Relaxed structures from a DFT study of these cases:
- MoCl5 adsorbed on a full inhibitor layer of ethanol (bound by EtOH → C2H5O* + ½ H2; 5.4 per nm²) on bare Co(0001)
- the reaction MoCl5 → MoCl4* + Cl* at a full inhibitor layer of ethanol (bound by EtOH → C2H5O* + ½ H2; 5.4 per nm²) on bare Co(0001)
- the reaction [C2H5O]* + MoCl5 → Cl* + [C2H5O]MoCl4* at a full inhibitor layer of ethanol (bound by EtOH → C2H5O* + ½ H2; 5.4 per nm²) on bare Co(0001)
- the reaction MoCl5 → MoCl5* (between the inhibitors) at a full inhibitor layer of ethanol (bound by EtOH → C2H5O* + ½ H2; 5.4 per nm²) on bare Co(0001)
- MoCl5 adsorbed on a full inhibitor layer of ethanol (bound by EtOH → C2H5O* + ½ H2; 5.4 per nm²), less one molecule per cell, on bare Co(0001)
- the reaction [C2H5O]* + MoCl5 → Cl* + [C2H5O]MoCl4* at a full inhibitor layer of ethanol (bound by EtOH → C2H5O* + ½ H2; 5.4 per nm²), less one molecule per cell, on bare Co(0001)

They can include metastable forms and reference structures, such as a clean host or a free molecule. Learned potentials proposed many of the starting structures, and made any amorphous part.

A slab (C16Co112H40O8, net moment 202.7 μB), relaxed in r2SCAN+rVV10 with the first 56 atoms held:
176
Lattice="13.0347 0 0 -6.5174 11.2884 0 0 0 25" pbc="T T F"
Co 3.724 0.537 6
Co 10.242 0.537 6
Co -0.466 1.344 6
Co 6.052 1.344 6
Co 1.862 2.15 6
Co 8.38 2.15 6
Co 4.19 2.957 6
Co 10.707 2.957 6
Co 0 3.763 6
Co 6.517 3.763 6
Co 2.328 4.569 6
Co 8.845 4.569 6
Co -1.862 5.375 6
Co 4.655 5.375 6
Co 0.465 6.182 6
Co 6.983 6.182 6
Co -3.724 6.988 6
Co 2.793 6.988 6
Co -1.397 7.794 6
Co 5.121 7.794 6
Co 0.931 8.601 6
Co 7.448 8.601 6
Co -3.259 9.407 6
Co 3.259 9.407 6
Co -0.931 10.213 6
Co 5.586 10.213 6
Co -5.121 11.02 6
Co 1.397 11.02 6
Co 5.121 0.269 8.001
Co 11.638 0.269 8.001
Co 0.931 1.075 8.001
Co 7.448 1.075 8.001
Co 3.259 1.881 8.001
Co 9.776 1.881 8.001
Co -0.931 2.688 8.001
Co 5.586 2.688 8.001
Co 1.397 3.494 8.001
Co 7.914 3.494 8.001
Co 3.724 4.3 8.001
Co 10.242 4.3 8.001
Co -0.465 5.107 8.001
Co 6.052 5.107 8.001
Co 1.862 5.913 8.001
Co 8.38 5.913 8.001
Co -2.328 6.719 8.001
Co 4.19 6.719 8.001
Co 0 7.526 8.001
Co 6.517 7.526 8.001
Co -4.19 8.332 8.001
Co 2.328 8.332 8.001
Co -1.862 9.138 8.001
Co 4.655 9.138 8.001
Co 0.466 9.945 8.001
Co 6.983 9.945 8.001
Co -3.724 10.751 8.001
Co 2.793 10.751 8.001
Co -0.448 1.344 10.049
Co 6.071 1.356 10.047
Co 0.021 3.788 10.045
Co 4.664 5.388 10.041
Co 0.451 6.204 10.025
Co -3.709 6.987 10.048
Co 2.816 6.999 10.05
Co 7.467 8.611 10.038
Co -3.226 9.435 10.045
Co 5.596 10.22 10.048
Co 3.726 0.573 10.053
Co 10.257 0.551 10.057
Co 8.398 2.148 10.066
Co 1.86 2.163 10.105
Co 4.21 2.959 10.094
Co 10.717 2.966 10.053
Co 6.531 3.771 10.052
Co 2.342 4.565 10.054
Co 8.867 4.584 10.055
Co -1.848 5.383 10.064
Co 6.998 6.18 10.053
Co -1.395 7.81 10.094
Co 5.144 7.791 10.088
Co 0.958 8.609 10.068
Co 3.276 9.431 10.079
Co -0.916 10.224 10.094
Co -5.1 11.036 10.059
Co 1.403 11.031 10.059
Co -0.881 2.703 11.922
Co 7.951 3.499 11.93
Co 1.81 5.936 11.894
Co -4.127 8.348 11.92
Co 5.062 0.276 11.985
Co 11.649 0.257 11.997
Co 0.883 1.099 12.048
Co 7.462 1.071 12.022
Co 3.242 1.93 12.029
Co 9.784 1.939 12.042
Co 5.614 2.756 12.035
Co 3.719 4.312 12.039
Co 10.227 4.268 12.03
Co -0.424 5.124 12.046
Co 6.004 5.083 12.027
Co 8.393 5.91 12.014
Co 4.158 6.69 12.045
Co -2.365 6.753 12.024
Co 0.043 7.566 12.025
Co 6.568 7.584 12.008
Co 2.404 8.33 12.039
Co 4.7 9.114 12.025
Co 0.512 9.926 12.04
Co 6.973 9.912 11.994
Co 2.745 10.748 12.021
Co -3.67 10.75 12.033
Co 1.383 3.526 12.098
Co -1.849 9.134 12.123
O 10.271 0.531 13.388
O 6.029 1.316 13.374
O -1.883 5.399 13.395
O 6.975 6.202 13.37
O -5.113 10.987 13.393
O 2.757 3.347 13.521
O 3.794 8.098 13.474
O -0.402 8.888 13.49
H 3.852 1.636 14.746
H 0.939 4.942 14.705
H 3.439 4.879 14.695
H -2.383 11.198 14.709
C 10.52 0.629 14.784
C 5.918 1.099 14.774
C 2.849 3.966 14.809
C -2.095 5.418 14.801
C 6.947 6.283 14.787
H 0.162 7.454 14.84
C -0.155 8.504 14.841
C 3.74 8.47 14.843
H 6.838 10.016 14.842
C -5.309 10.658 14.768
H 11.169 1.491 14.945
H 10.05 3.474 14.884
H 3.084 9.343 14.923
H 6.542 0.238 15.035
H -3.031 5.959 14.993
H -1.235 3.49 15.128
H 7.821 4.339 15.086
H 6.054 4.354 15.063
H 6.047 6.84 15.074
H 7.819 6.865 15.113
H -4.447 10.069 15.103
H 4.552 11.026 15.103
C 4.481 0.846 15.151
H 0.209 1.211 15.189
H 8.683 1.657 15.197
H -2.257 8.268 15.209
H 4.747 8.78 15.156
H 0.689 9.097 15.217
H 6.318 1.979 15.291
H -1.278 5.978 15.267
H 2.3 6.956 15.322
C -2.162 4.018 15.353
C 1.489 4.282 15.384
C 6.938 4.902 15.402
H 2.078 11.198 15.421
H 3.402 3.301 15.483
H 0.907 3.372 15.52
C 1.028 0.617 15.599
C 9.234 0.785 15.555
H 1.927 1.23 15.587
C 3.232 7.354 15.724
C -1.379 8.681 15.714
H 3.955 6.54 15.79
H -1.57 9.73 15.93
H 4.361 0.803 16.238
H -2.31 4.031 16.437
H 1.596 4.777 16.354
H 6.927 4.962 16.494
H 0.79 0.358 16.634
H 9.438 0.91 16.622
H 3.045 7.728 16.735
H -1.242 8.154 16.662

A slab (C16Co112H40O8, net moment 203.1 μB), relaxed in r2SCAN+rVV10 with the first 56 atoms held:
176
Lattice="13.0347 0 0 -6.5174 11.2884 0 0 0 25" pbc="T T F"
Co 3.724 0.537 6
Co 10.242 0.537 6
Co -0.466 1.344 6
Co 6.052 1.344 6
Co 1.862 2.15 6
Co 8.38 2.15 6
Co 4.19 2.957 6
Co 10.707 2.957 6
Co 0 3.763 6
Co 6.517 3.763 6
Co 2.328 4.569 6
Co 8.845 4.569 6
Co -1.862 5.375 6
Co 4.655 5.375 6
Co 0.465 6.182 6
Co 6.983 6.182 6
Co -3.724 6.988 6
Co 2.793 6.988 6
Co -1.397 7.794 6
Co 5.121 7.794 6
Co 0.931 8.601 6
Co 7.448 8.601 6
Co -3.259 9.407 6
Co 3.259 9.407 6
Co -0.931 10.213 6
Co 5.586 10.213 6
Co -5.121 11.02 6
Co 1.397 11.02 6
Co 5.121 0.269 8.001
Co 11.638 0.269 8.001
Co 0.931 1.075 8.001
Co 7.448 1.075 8.001
Co 3.259 1.881 8.001
Co 9.776 1.881 8.001
Co -0.931 2.688 8.001
Co 5.586 2.688 8.001
Co 1.397 3.494 8.001
Co 7.914 3.494 8.001
Co 3.724 4.3 8.001
Co 10.242 4.3 8.001
Co -0.465 5.107 8.001
Co 6.052 5.107 8.001
Co 1.862 5.913 8.001
Co 8.38 5.913 8.001
Co -2.328 6.719 8.001
Co 4.19 6.719 8.001
Co 0 7.526 8.001
Co 6.517 7.526 8.001
Co -4.19 8.332 8.001
Co 2.328 8.332 8.001
Co -1.862 9.138 8.001
Co 4.655 9.138 8.001
Co 0.466 9.945 8.001
Co 6.983 9.945 8.001
Co -3.724 10.751 8.001
Co 2.793 10.751 8.001
Co 4.182 2.97 10.047
Co 6.523 3.782 10.048
Co 8.842 4.576 10.046
Co -1.844 5.376 10.038
Co 0.47 6.182 10.03
Co -3.716 6.986 10.041
Co -1.383 7.805 10.017
Co 0.958 8.628 10.021
Co -3.246 9.432 10.031
Co 3.742 0.564 10.065
Co 10.257 0.561 10.066
Co -0.445 1.354 10.063
Co 6.069 1.358 10.109
Co 8.396 2.146 10.106
Co 1.873 2.161 10.089
Co 10.712 2.949 10.063
Co 0.013 3.773 10.069
Co 2.337 4.567 10.061
Co 4.669 5.384 10.065
Co 7.001 6.185 10.061
Co 2.803 7.005 10.064
Co 5.142 7.791 10.08
Co 7.463 8.62 10.053
Co 3.281 9.418 10.077
Co -0.918 10.227 10.07
Co 5.6 10.221 10.066
Co -5.11 11.028 10.066
Co 1.401 11.058 10.108
Co 10.236 4.337 11.917
Co 1.844 5.924 11.93
Co -2.301 6.73 11.949
Co 0.029 7.546 11.926
Co -4.128 8.337 11.925
Co -1.863 9.09 11.939
Co 5.127 0.226 12.046
Co 11.671 0.239 11.998
Co 0.947 1.091 12.012
Co 3.283 1.871 12.04
Co -0.956 2.67 11.998
Co 5.589 2.752 11.957
Co 1.415 3.503 12.039
Co 7.903 3.522 11.99
Co 3.708 4.393 12.042
Co -0.488 5.174 12.03
Co 6.048 5.154 12.022
Co 8.455 5.929 12.045
Co 4.146 6.731 12.028
Co 6.581 7.574 11.999
Co 4.708 9.091 12.036
Co 0.491 9.928 12.05
Co -3.658 10.744 12.01
Co 2.781 10.714 11.981
Co 2.316 8.344 12.081
Co 6.986 9.906 12.058
Co 7.377 1.075 12.213
Co 9.787 1.942 12.152
O 10.298 0.374 13.403
O 4.179 3.027 13.436
O -0.072 3.78 13.377
O 7.055 6.222 13.441
O -5.051 11.07 13.414
O 3.723 8.045 13.484
O -0.105 11.118 13.521
O 8.374 2.446 13.566
H 5.731 3.842 14.497
H 5.603 2.088 14.58
C 5.019 3.014 14.593
H -1.931 9.567 14.645
H 9.086 4.019 14.685
C 7.163 6.911 14.691
H 8.167 7.343 14.739
H 6.449 7.744 14.69
H -0.421 8.655 14.691
H 3.284 10.131 14.667
C 3.639 11.163 14.729
C 1.824 0.051 14.768
H 2.796 0.562 14.758
C 8.949 2.932 14.778
C -0.311 3.909 14.777
H 1.64 7.019 14.776
C 3.703 7.615 14.848
H 9.952 2.501 14.886
H -0.902 4.818 14.942
H 4.124 6.603 14.892
H 5.694 10.635 14.913
C -0.193 10.792 14.904
H -0.916 3.055 15.101
H -3.95 9.355 15.113
C -0.951 9.505 15.127
H 9.387 0.46 15.235
H 1.087 0.744 15.189
H 1.602 4.789 15.162
H 1.559 3.036 15.319
H 0.827 10.714 15.299
H 5.825 0.329 15.426
C 2.299 7.623 15.406
H 4.359 8.276 15.427
H 1.891 8.636 15.431
H 11.832 0.957 15.542
C 1 3.95 15.515
C 4.953 11.217 15.466
C -4.618 10.074 15.59
H 7.435 9.61 15.692
H 5.922 5.57 15.848
C 4.248 3.138 15.887
H 3.686 4.072 15.917
H 7.658 5.213 15.917
C 6.92 6.013 15.879
H 3.551 2.308 16.017
C 8.117 2.604 16
H 7.156 3.112 15.979
H 7.929 1.533 16.079
H -1.098 9.328 16.196
H 2.29 7.217 16.422
H 4.852 10.806 16.475
H 0.847 4.05 16.593
H -4.233 10.298 16.588
H 4.947 3.129 16.728
H 7.004 6.599 16.799
H 8.65 2.924 16.9

A slab (C16Cl5Co112H40MoO8, net moment 206.6 μB), relaxed in r2SCAN+rVV10 with the first 56 atoms held:
182
Lattice="13.0347 0 0 -6.5174 11.2884 0 0 0 27.5" pbc="T T F"
Co 3.724 0.537 6
Co 10.242 0.537 6
Co -0.466 1.344 6
Co 6.052 1.344 6
Co 1.862 2.15 6
Co 8.38 2.15 6
Co 4.19 2.957 6
Co 10.707 2.957 6
Co 0 3.763 6
Co 6.517 3.763 6
Co 2.328 4.569 6
Co 8.845 4.569 6
Co -1.862 5.375 6
Co 4.655 5.375 6
Co 0.465 6.182 6
Co 6.983 6.182 6
Co -3.724 6.988 6
Co 2.793 6.988 6
Co -1.397 7.794 6
Co 5.121 7.794 6
Co 0.931 8.601 6
Co 7.448 8.601 6
Co -3.259 9.407 6
Co 3.259 9.407 6
Co -0.931 10.213 6
Co 5.586 10.213 6
Co -5.121 11.02 6
Co 1.397 11.02 6
Co 5.121 0.269 8.001
Co 11.638 0.269 8.001
Co 0.931 1.075 8.001
Co 7.448 1.075 8.001
Co 3.259 1.881 8.001
Co 9.776 1.881 8.001
Co -0.931 2.688 8.001
Co 5.586 2.688 8.001
Co 1.397 3.494 8.001
Co 7.914 3.494 8.001
Co 3.724 4.3 8.001
Co 10.242 4.3 8.001
Co -0.465 5.107 8.001
Co 6.052 5.107 8.001
Co 1.862 5.913 8.001
Co 8.38 5.913 8.001
Co -2.328 6.719 8.001
Co 4.19 6.719 8.001
Co 0 7.526 8.001
Co 6.517 7.526 8.001
Co -4.19 8.332 8.001
Co 2.328 8.332 8.001
Co -1.862 9.138 8.001
Co 4.655 9.138 8.001
Co 0.466 9.945 8.001
Co 6.983 9.945 8.001
Co -3.724 10.751 8.001
Co 2.793 10.751 8.001
Co 0.54 6.213 9.936
Co 0.043 3.748 10.028
Co 6.52 3.779 10.037
Co 8.818 4.551 10.05
Co -1.919 5.378 9.952
Co 6.999 6.185 10.036
Co 7.469 8.616 10.042
Co -3.255 9.439 10.026
Co 5.588 10.216 10.045
Co 3.733 0.566 10.062
Co 10.241 0.564 10.065
Co -0.455 1.355 10.053
Co 6.074 1.353 10.089
Co 8.392 2.134 10.113
Co 1.874 2.178 10.139
Co 4.181 2.965 10.057
Co 10.714 2.959 10.076
Co 2.35 4.549 10.081
Co 4.659 5.385 10.074
Co -3.706 6.991 10.082
Co 2.821 7.033 10.091
Co -1.37 7.756 10.056
Co 5.148 7.799 10.086
Co 0.972 8.64 10.059
Co 3.279 9.42 10.108
Co -0.907 10.21 10.057
Co -5.121 11.04 10.058
Co 1.399 11.047 10.138
Co -0.497 5.25 11.707
Co 5.591 2.738 11.938
Co 1.865 5.891 11.912
Co -4.144 8.357 11.941
Co -1.867 9.126 11.895
Co 5.1 0.249 12.002
Co 11.68 0.267 11.955
Co 0.924 1.11 12.021
Co -0.919 2.761 12.001
Co 7.891 3.475 11.994
Co 10.258 4.348 11.953
Co 6.061 5.131 12.011
Co 8.426 5.893 11.99
Co 4.199 6.727 12.02
Co 0.082 7.546 11.964
Co 6.588 7.562 11.989
Co 6.958 9.901 12.017
Co 2.794 10.723 12.019
Co -3.708 10.797 12.024
Co 3.27 1.882 12.073
Co 3.747 4.365 12.118
Co 4.694 9.096 12.068
Co 0.464 9.956 12.139
Co 7.367 1.051 12.232
Co 9.778 1.97 12.174
Co -2.321 6.742 12.221
Co 1.315 3.497 12.269
Co 2.373 8.344 12.268
O 10.37 0.473 13.358
O 7.112 6.207 13.438
O -5.209 10.988 13.416
O 4.348 2.962 13.468
O -0.228 11.217 13.535
O 8.266 2.363 13.606
O 3.895 7.958 13.566
O -0.075 3.391 13.848
Cl -2.771 8.396 13.863
Mo 0.011 5.494 14.029
Cl 2.398 5.114 14.071
Cl -2.436 5.301 14.113
Cl 0.606 8.019 14.192
H 5.703 4.115 14.491
H 7.997 7.718 14.518
H -0.228 1.518 14.609
C 5.151 3.178 14.643
H 8.501 4.1 14.637
C 10.528 0.135 14.734
H 5.894 2.382 14.665
C 7.218 6.969 14.658
H 2.378 10.057 14.664
H 9.808 2.948 14.827
C 8.72 3.047 14.794
H 6.276 7.499 14.786
H -4.039 10.074 14.81
H 4.809 10.687 14.793
C -4.822 10.824 14.788
H 4.187 0.564 14.902
C -0.102 2.532 14.998
C 3.898 8.037 15.009
C -0.303 11.196 14.97
H 8.494 0.395 15.149
H 2.125 0.478 15.12
H 4.769 6.047 15.122
H 2.015 2.463 15.204
H 6.722 0.801 15.325
H 10.84 1.027 15.281
H 2.903 8.342 15.319
H 4.593 8.835 15.272
H 6.58 9.529 15.302
H 0.245 10.325 15.327
C 2.713 10.905 15.259
H -2.13 10.174 15.434
C -1.711 11.173 15.487
H -0.988 2.805 15.585
C -5.92 10.38 15.723
C 1.144 2.628 15.836
H 8.552 5.754 15.844
C 4.264 6.765 15.766
C 7.535 6.141 15.88
C 4.405 3.231 15.959
H 3.676 4.035 15.991
H 6.835 5.315 16.01
H 6.405 11.169 15.961
H 3.9 2.296 16.184
C 8.17 2.675 16.16
H 7.089 2.76 16.23
H 3.38 6.29 16.184
H 1.229 3.604 16.31
H 2.778 10.608 16.309
Cl -0.211 5.693 16.444
H 4.796 0.205 16.532
H 8.471 1.694 16.519
H 1.123 1.869 16.623
H 4.937 7.01 16.591
H -5.456 10.056 16.66
H 5.133 3.415 16.755
H 7.46 6.786 16.761
H 8.593 3.41 16.852

A slab (C14ClCo112H35O7, net moment 202.9 μB), relaxed in r2SCAN+rVV10 with the first 56 atoms held:
169
Lattice="13.0347 0 0 -6.5174 11.2884 0 0 0 27.5" pbc="T T F"
Co 3.724 0.537 6
Co 10.242 0.537 6
Co -0.466 1.344 6
Co 6.052 1.344 6
Co 1.862 2.15 6
Co 8.38 2.15 6
Co 4.19 2.957 6
Co 10.707 2.957 6
Co 0 3.763 6
Co 6.517 3.763 6
Co 2.328 4.569 6
Co 8.845 4.569 6
Co -1.862 5.375 6
Co 4.655 5.375 6
Co 0.465 6.182 6
Co 6.983 6.182 6
Co -3.724 6.988 6
Co 2.793 6.988 6
Co -1.397 7.794 6
Co 5.121 7.794 6
Co 0.931 8.601 6
Co 7.448 8.601 6
Co -3.259 9.407 6
Co 3.259 9.407 6
Co -0.931 10.213 6
Co 5.586 10.213 6
Co -5.121 11.02 6
Co 1.397 11.02 6
Co 5.121 0.269 8.001
Co 11.638 0.269 8.001
Co 0.931 1.075 8.001
Co 7.448 1.075 8.001
Co 3.259 1.881 8.001
Co 9.776 1.881 8.001
Co -0.931 2.688 8.001
Co 5.586 2.688 8.001
Co 1.397 3.494 8.001
Co 7.914 3.494 8.001
Co 3.724 4.3 8.001
Co 10.242 4.3 8.001
Co -0.465 5.107 8.001
Co 6.052 5.107 8.001
Co 1.862 5.913 8.001
Co 8.38 5.913 8.001
Co -2.328 6.719 8.001
Co 4.19 6.719 8.001
Co 0 7.526 8.001
Co 6.517 7.526 8.001
Co -4.19 8.332 8.001
Co 2.328 8.332 8.001
Co -1.862 9.138 8.001
Co 4.655 9.138 8.001
Co 0.466 9.945 8.001
Co 6.983 9.945 8.001
Co -3.724 10.751 8.001
Co 2.793 10.751 8.001
Co 10.255 0.546 10.05
Co 3.734 0.564 10.037
Co -0.449 1.343 10.044
Co 10.716 2.95 10.029
Co 0.035 3.774 10.026
Co 8.844 4.573 10.029
Co -1.851 5.39 10.026
Co 0.472 6.196 10.009
Co 7.002 6.188 10.042
Co 0.941 8.624 10.016
Co -5.112 11.027 10.049
Co 6.066 1.361 10.132
Co 8.398 2.126 10.09
Co 1.879 2.159 10.106
Co 4.216 2.964 10.082
Co 6.524 3.781 10.077
Co 2.344 4.571 10.069
Co 4.662 5.396 10.052
Co -3.712 6.99 10.082
Co 2.809 7.001 10.06
Co -1.398 7.801 10.056
Co 5.129 7.794 10.095
Co 7.47 8.613 10.054
Co -3.25 9.428 10.064
Co 3.275 9.432 10.081
Co -0.929 10.215 10.073
Co 5.595 10.213 10.064
Co 1.406 11.044 10.095
Co -0.881 2.734 11.925
Co 10.263 4.301 11.924
Co -0.464 5.111 11.94
Co 1.81 5.927 11.92
Co 0.044 7.538 11.919
Co 5.074 0.249 12.033
Co 11.643 0.268 11.981
Co 0.892 1.113 12.009
Co 7.963 3.45 11.969
Co 5.976 5.151 12.022
Co 8.427 5.859 12.015
Co -2.299 6.69 12.042
Co 6.557 7.577 11.989
Co -4.157 8.343 11.973
Co 2.32 8.364 12.017
Co -1.875 9.097 12.003
Co 0.497 9.933 12.037
Co 6.954 9.913 12.04
Co -3.684 10.81 12
Co 2.795 10.764 12.029
Co 3.334 1.927 12.053
Co 9.844 1.939 12.057
Co 5.646 2.778 12.088
Co 1.403 3.5 12.094
Co 3.719 4.339 12.054
Co 4.119 6.727 12.072
Co 4.688 9.11 12.058
Co 7.42 1.076 12.206
O 7.025 6.219 13.371
O -5.096 11.056 13.385
O -0.136 11.135 13.443
O 10.258 0.573 13.472
O 2.808 3.251 13.47
O 3.654 8.156 13.471
O 7.078 2.612 13.561
Cl -2.867 7.966 13.909
H 7.633 4.302 14.568
C 11.003 0.56 14.693
H 11.707 1.402 14.661
C 7.641 3.225 14.729
C 7.044 6.625 14.746
H 5.075 10.923 14.717
C 1.586 0.068 14.771
H 8.694 2.928 14.783
H 1.484 7.288 14.762
H 7.14 7.712 14.771
C 3.278 8.465 14.812
H 2.764 9.433 14.793
H 2.62 0.4 14.917
C 2.843 3.44 14.885
H 1.158 4.778 14.937
H 4.923 6.55 14.883
C -0.081 11.193 14.862
H 0.926 0.908 15.016
H 7.471 0.139 15.132
H 3.594 4.208 15.103
H -0.002 9.053 15.076
H 5.805 0.737 15.177
H 0.738 3.089 15.193
H 7.942 6.207 15.216
H 3.179 2.504 15.345
C 1.488 3.852 15.412
C 5.782 6.176 15.437
H 2.878 6.437 15.436
C 2.372 7.402 15.389
H 4.191 8.577 15.411
H -1.596 9.748 15.37
H 5.714 5.09 15.46
H -4.541 9.354 15.46
H 6.781 9.812 15.477
C -0.528 9.907 15.51
C -5.236 10.17 15.654
C 10.141 0.66 15.933
H 9.569 1.587 15.949
H 5.84 2.966 15.896
C 6.923 2.901 16.025
H 2.933 11.109 16.013
H 7.165 1.912 16.409
H 2.055 7.68 16.398
H 1.532 4.006 16.494
H 5.743 6.554 16.462
H -0.317 9.941 16.583
H -5.151 10.46 16.705
H 10.789 0.647 16.814
H 7.217 3.635 16.781

A slab (C14Cl5Co112H35MoO7, net moment 205.9 μB), relaxed in r2SCAN+rVV10 with the first 56 atoms held:
174
Lattice="13.0347 0 0 -6.5174 11.2884 0 0 0 25" pbc="T T F"
Co 3.724 0.537 6
Co 10.242 0.537 6
Co -0.466 1.344 6
Co 6.052 1.344 6
Co 1.862 2.15 6
Co 8.38 2.15 6
Co 4.19 2.957 6
Co 10.707 2.957 6
Co 0 3.763 6
Co 6.517 3.763 6
Co 2.328 4.569 6
Co 8.845 4.569 6
Co -1.862 5.375 6
Co 4.655 5.375 6
Co 0.465 6.182 6
Co 6.983 6.182 6
Co -3.724 6.988 6
Co 2.793 6.988 6
Co -1.397 7.794 6
Co 5.121 7.794 6
Co 0.931 8.601 6
Co 7.448 8.601 6
Co -3.259 9.407 6
Co 3.259 9.407 6
Co -0.931 10.213 6
Co 5.586 10.213 6
Co -5.121 11.02 6
Co 1.397 11.02 6
Co 5.121 0.269 8.001
Co 11.638 0.269 8.001
Co 0.931 1.075 8.001
Co 7.448 1.075 8.001
Co 3.259 1.881 8.001
Co 9.776 1.881 8.001
Co -0.931 2.688 8.001
Co 5.586 2.688 8.001
Co 1.397 3.494 8.001
Co 7.914 3.494 8.001
Co 3.724 4.3 8.001
Co 10.242 4.3 8.001
Co -0.465 5.107 8.001
Co 6.052 5.107 8.001
Co 1.862 5.913 8.001
Co 8.38 5.913 8.001
Co -2.328 6.719 8.001
Co 4.19 6.719 8.001
Co 0 7.526 8.001
Co 6.517 7.526 8.001
Co -4.19 8.332 8.001
Co 2.328 8.332 8.001
Co -1.862 9.138 8.001
Co 4.655 9.138 8.001
Co 0.466 9.945 8.001
Co 6.983 9.945 8.001
Co -3.724 10.751 8.001
Co 2.793 10.751 8.001
Co 6.054 1.346 9.993
Co 8.382 2.161 10.02
Co 0.008 3.763 10.006
Co 6.553 3.789 9.995
Co -1.845 5.373 10.033
Co 0.452 6.218 10.033
Co -3.247 9.41 10.037
Co 5.597 10.231 10.03
Co -5.104 11.013 10.028
Co 1.39 11.009 10.022
Co 3.715 0.565 10.087
Co 10.248 0.56 10.055
Co -0.45 1.337 10.064
Co 1.869 2.142 10.081
Co 4.135 2.984 10.07
Co 10.716 2.982 10.104
Co 2.339 4.591 10.057
Co 8.884 4.601 10.059
Co 4.644 5.376 10.06
Co 6.986 6.188 10.091
Co -3.708 6.983 10.094
Co 2.808 7.01 10.05
Co -1.385 7.809 10.084
Co 5.149 7.799 10.075
Co 0.951 8.632 10.108
Co 7.467 8.605 10.088
Co 3.285 9.416 10.05
Co -0.919 10.233 10.107
Co 5.624 2.701 11.825
Co 7.48 1.082 11.933
Co 1.839 5.933 11.912
Co 2.751 10.751 11.901
Co 5.115 0.331 11.991
Co 11.593 0.254 12.033
Co 0.949 1.088 11.99
Co 9.805 1.901 12.042
Co -0.886 2.641 12.009
Co 1.394 3.509 11.979
Co 7.951 3.506 11.966
Co -0.387 5.082 11.984
Co 6.007 5.075 11.978
Co -2.283 6.723 11.99
Co 4.208 6.747 12.038
Co -4.147 8.285 12.044
Co 2.383 8.309 12.035
Co -1.861 9.136 12.046
Co 4.677 9.179 12.049
Co 6.926 9.953 11.991
Co -3.672 10.69 12.019
Co 10.211 4.313 12.092
Co 8.324 5.919 12.089
Co 0.07 7.587 12.067
Co 6.558 7.554 12.07
Co 3.329 1.911 12.204
Co 3.745 4.334 12.237
Co 0.459 9.965 12.198
O 11.199 1.627 13.448
O -1.68 5.379 13.423
O 3.788 8.097 13.446
O -5.12 11.006 13.357
O 2.564 3.268 13.484
O 7.931 7.273 13.501
O -0.581 8.9 13.541
Cl 7.955 0.373 14.117
Mo 6.538 2.466 14.061
Cl 4.53 0.937 14.195
Cl 8.571 3.887 14.213
Cl 5.245 4.641 14.187
C -1.414 6.119 14.625
H -0.375 6.46 14.57
H -2.034 7.015 14.596
H 1.053 5.035 14.736
H -2.718 9.434 14.682
C 11.493 2.033 14.795
H -1.612 3.12 14.814
H 5.713 10.804 14.831
C -5.187 11.004 14.787
C 2.365 3.358 14.899
C 8.269 7.306 14.898
C 3.839 8.019 14.875
H 6.589 9.283 14.902
H -0.498 1.762 14.987
H 2.743 5.462 15.045
H -3.851 6.727 15.019
H 1.766 7.55 15.036
C -0.623 9.16 14.964
H 1.373 0.751 15.134
H 4.219 7.029 15.144
H -4.541 8.344 15.146
H -0.088 10.091 15.137
H 1.58 2.645 15.165
H 4.551 8.767 15.231
H 2.137 9.27 15.24
H -4.297 10.506 15.172
C 1.953 4.753 15.288
C 6.592 10.315 15.25
H 3.29 3.059 15.398
C 2.477 8.259 15.464
H -0.074 8.361 15.463
C -2.032 9.269 15.517
H 10.509 0.349 15.74
H 7.099 5.687 15.736
H 6.247 7.234 15.65
C 10.582 1.432 15.84
H 9.578 1.849 15.792
C 7.212 6.764 15.826
C -1.651 5.364 15.911
H -2.653 4.936 15.958
H -0.919 4.568 16.054
H -2.351 8.375 16.053
H -2.111 10.121 16.194
H 6.522 10.323 16.342
H 1.749 4.81 16.36
Cl 6.403 2.463 16.468
H 2.497 8.127 16.549
H -1.539 6.065 16.744
H 10.995 1.654 16.829
H 7.516 6.99 16.853
